CH2CC/NiSi(111) with mixed Ni/Si termination
functional: r2SCAN+rVV10//rev-vdW-DF2
remark: the same calculation in rev-vdW-DF2 missed its lab check
formation energy (against CH4(g) and H2(g)): 3.98 eV

an O vacancy holding one H in amorphous In-Ga oxide (In:Ga = 1:1), mean over sites, Fermi level at the conduction band minimum, against ½O2 and ½H2
functional: HISS
remark: a learned potential made the glass; not checked against measurements; some of its traps are shallow in r2SCAN, and may ionise in a larger cell
formation energy (charge -1): 4.81 eV

an O vacancy near the interface of amorphous SiO2 on amorphous InGaZnO4 (model 2), 1.8 Å into the amorphous SiO2 from interface 2, at a site bonded to 1 In + 1 Si, Fermi level at the VBM of amorphous InGaZnO4, against O2 molecules
functional: HSE06
remark: one site in one model; not checked against measurements
formation energy (charge +1): 2.22 eV
formation energy (charge 0): 4.42 eV

interstitial O near the interface of Si4O5N2 on Si(001), 8.1 Å into the Si from interface 1, bonded to 2 Si at charge 0, Fermi level at the VBM of Si, against O2 molecules
functional: r2SCAN
remark: one site in one model; not checked against measurements
formation energy (charge 0): -2.83 eV

F on O's site in amorphous In-Ga-Zn oxide (In:Ga:Zn = 10:1:1), mean over sites, Fermi level at the conduction band minimum, against ½F2 and ½O2
functional: HISS
remark: a learned potential made the glass; not checked against measurements; the sites that gave a value needn't be typical; some sites trap no further electrons; some of its traps are shallow in r2SCAN, and may ionise in a larger cell
formation energy (charge -1): 0.74 eV

CN-precovered Ru(0001) (2.0 CN per nm²) with adsorbed CH3CC, periodic surface cell of 1.02 square nanometres
functional: r2SCAN+rVV10//rev-vdW-DF2
remark: the same calculation in rev-vdW-DF2 missed its lab check on clean surfaces
formation energy (against CH4(g) and H2(g)): 2.52 eV
change in adsorption energy from the clean surface (positive if weaker): 0.06 eV

F_O in a-InGaZnO4, oxygen position formerly bound to gallium at 1.86 and 1.90 Å, zinc at 2.06 Å and indium at 2.29 Å, Fermi level at the bottom of the conduction band, relative to half a molecule each of F2 and O2
functional: DD-PBE0
remark: a learned potential made the glass; not checked against measurements; one site in one model; the ion has left its site, so it's more like an interstitial near a neutral vacancy
formation energy (charge -1): 0.50 eV

CHCHCCH adsorbed on Ir(211)
functional: RPBE//rev-vdW-DF2
remark: the same calculation in rev-vdW-DF2 missed its lab check
formation energy (against CH4(g) and H2(g)): 4.87 eV